DFT results

Q: What does CCSD(T)//ωB97X-D3(BJ) give for the reaction IrOI₂(g) + e⁻ → IrI₂⁺(g) + O⁻(g) + e⁻ (remark: not checked against measurements; some of this molecule's thresholds have a large triples correction; a ground state's spin is unsure)?
A: The thermochemical threshold energy at 0 K is 12.00 eV.

Q: What does ωB97M-V//ωB97X-D3(BJ) give for the gas-phase dissociative ionization e⁻ + Mo(NtBu)Me2 → Mo(NtBu)Me + CH3⁺ + 2 e⁻ (remark: not checked against measurements)?
A: The thermochemical threshold energy at 0 K is 12.40 eV.

Q: What does CCSD(T)//ωB97X-D3(BJ) give for the gas-phase dissociative electron attachment e⁻ + SnHMe3 → SnMe3⁻ + H (remark: not checked against measurements)?
A: The thermochemical threshold energy at 0 K is 1.64 eV.

Q: What does PBE0-D3(BJ)//ωB97X-D3(BJ) give for the gas-phase dissociative electron attachment e⁻ + Fe(C2H4)(CO)4 → Fe(C2H4)(CO)3⁻ + CO (remark: not checked against measurements; the double hybrid and the other functionals disagree)?
A: The thermochemical threshold energy at 0 K is -0.57 eV.

Task: estimate the B2GP-PLYP-D3(BJ)//ωB97X-D3(BJ) result for the dissociative (e,2e) reaction of gas-phase ZnFI leading to neutral ZnI and the F⁺ ion (remark: not checked against measurements).
Answer: thermochemical threshold energy at 0 K 22.42 eV

Q: What does ωB97M-V//ωB97X-D3(BJ) give for the gas-phase ion-pair formation e⁻ + TaCl4(NMe2) → TaCl4⁺ + NMe2⁻ + e⁻ (remark: not checked against measurements)?
A: The thermochemical threshold energy at 0 K is 9.93 eV.

Q: What does PBE0-D3(BJ)//ωB97X-D3(BJ) give for the gas-phase dissociative electron attachment e⁻ + InH2F → InHF + H⁻ (remark: not checked against measurements)?
A: The thermochemical threshold energy at 0 K is 2.21 eV.

Q: What does B2GP-PLYP-D3(BJ)//ωB97X-D3(BJ) give for the gas-phase dissociative electron attachment e⁻ + TiCl3(NHMe) → TiCl3⁻ + NHMe (remark: not checked against measurements)?
A: The thermochemical threshold energy at 0 K is 1.46 eV.

Q: What does PBE0-D3(BJ)//ωB97X-D3(BJ) give for the gas-phase dissociative ionization e⁻ + ZnMe2(NMe3) → ZnMe2 + NMe3⁺ + 2 e⁻ (remark: not checked against measurements)?
A: The thermochemical threshold energy at 0 K is 7.93 eV.

Task: estimate the CCSD(T)//ωB97X-D3(BJ) result for the gas-phase dissociative ionization e⁻ + Sb(vinyl)Cl2 → Sb(vinyl)Cl⁺ + Cl + 2 e⁻ (remark: not checked against measurements).
Answer: thermochemical threshold energy at 0 K 11.12 eV

Q: What does r²SCAN-D4//ωB97X-D3(BJ) give for the gas-phase ion-pair formation e⁻ + SnMe3(OAc) → SnMe2(OAc)⁺ + CH3⁻ + e⁻ (remark: not checked against measurements)?
A: The thermochemical threshold energy at 0 K is 8.72 eV.

Task: estimate the PBE0-D3(BJ)//ωB97X-D3(BJ) result for the gas-phase dissociative electron attachment e⁻ + Zn(iPr)2 → Zn(iPr) + iPr⁻ (remark: not checked against measurements).
Answer: thermochemical threshold energy at 0 K 2.76 eV

Task: estimate the B2GP-PLYP-D3(BJ)//ωB97X-D3(BJ) result for the gas-phase dissociative ionization e⁻ + SnCl4(OH2) → SnCl4⁺ + H2O + 2 e⁻ (remark: not checked against measurements).
Answer: thermochemical threshold energy at 0 K 11.49 eV

Task: estimate the r²SCAN-D4//ωB97X-D3(BJ) result for F-atom loss on electron ionization of gaseous GeF₄(OH₂) (products: GeF₃(OH₂)⁺ + F + 2 e⁻) (remark: not checked against measurements).
Answer: thermochemical threshold energy at 0 K 12.95 eV

Task: estimate the PBE0-D3(BJ)//ωB97X-D3(BJ) result for the gas-phase dissociative electron attachment e⁻ + GeEtCl → GeEt⁻ + Cl (remark: not checked against measurements).
Answer: thermochemical threshold energy at 0 K 3.26 eV

Q: What does ωB97M-V//ωB97X-D3(BJ) give for the gas-phase dissociative electron attachment e⁻ + IrCp(CO)(NCMe) → Ir(CO)(NCMe)⁻ + Cp (NCMe: acetonitrile) (remark: not checked against measurements; far from the other functionals; a ground state's spin is unsure)?
A: The thermochemical threshold energy at 0 K is 2.93 eV.

Q: What does ωB97M-V//ωB97X-D3(BJ) give for the dissociative (e,2e) reaction of gas-phase SnH₂Br leading to neutral SnH₂ and the Br⁺ ion (remark: not checked against measurements)?
A: The thermochemical threshold energy at 0 K is 13.96 eV.

Task: estimate the PBE0-D3(BJ)//ωB97X-D3(BJ) result for gas-phase TaCl₄⁺ production via e⁻ + Ta(CF₃)Cl₄ → TaCl₄⁺ + CF₃ + 2e⁻ (remark: not checked against measurements).
Answer: thermochemical threshold energy at 0 K 9.14 eV

Task: estimate the ωB97M-V//ωB97X-D3(BJ) result for the gas-phase dissociative electron attachment e⁻ + InCl2(NEtMe) → InCl2 + NEtMe⁻ (remark: not checked against measurements).
Answer: thermochemical threshold energy at 0 K 1.81 eV

Task: estimate the r²SCAN-D4//ωB97X-D3(BJ) result for the gas-phase dissociative ionization e⁻ + RhCp(CO)(SMe2) → RhCp(CO)⁺ + Me2S + 2 e⁻ (remark: not checked against measurements).
Answer: thermochemical threshold energy at 0 K 8.72 eV

Task: estimate the PBE0-D3(BJ)//ωB97X-D3(BJ) result for the gas-phase dissociative electron attachment e⁻ + As(SiMe3)Cl2 → AsCl2 + SiMe3⁻ (remark: not checked against measurements).
Answer: thermochemical threshold energy at 0 K 1.98 eV

Q: What does r²SCAN-D4//ωB97X-D3(BJ) give for the gas-phase dissociative ionization e⁻ + Sn(OH)(dmap) → Sn(OH) + dmap⁺ (rearranged) + 2 e⁻ (dmap: 1-dimethylamino-2-propoxo) (remark: not checked against measurements)?
A: The thermochemical threshold energy at 0 K is 9.01 eV.

Q: What does CCSD(T)//ωB97X-D3(BJ) give for the gas-phase dissociative ionization e⁻ + Et2S2 → CH3CH2SSCH2CH2⁺ (rearranged) + H + 2 e⁻ (parent molecule: diethyl disulfide) (remark: not checked against measurements)?
A: The thermochemical threshold energy at 0 K is 10.50 eV.

Task: estimate the B2GP-PLYP-D3(BJ)//ωB97X-D3(BJ) result for the SnI + I⁻ channel of DEA to gaseous SnI₂ (remark: not checked against measurements).
Answer: thermochemical threshold energy at 0 K -0.21 eV